Simulation summary

With r2SCAN+U, we obtain for Fe9O14 (P-1) a K0 of 194 GPa.